Simulation summary

Within BLYP, tetragonal Al3CuCo3Ir (space group P4mm, No. 99) is found to have a magnetic moment of 0.44 μB per atom.